First-principles data

Neutral Ge(Si) (site 1 of 3) in Ge3Si (P3m1) (Ge-rich environment, 36 atoms per supercell) was studied in PBE (remark: doubtful), where its ΔEf equals 0.09 eV. Within optB86b-vdW, a sheet of TiMoTe4 (remark: doubtful) is found to have an E_vac − EF of 5.12 eV. Within HSE06, the (001) surface of HfVSe4 (P21/c) (11.9 Å film) is found to have a magnetic moment per atom of 0.17 μB per atom. Zr4TaC5 (I4/mmm) was studied in PBEsol (remark: without LO-TO splitting), where its highest Γ-point phonon frequency equals 651 cm-1.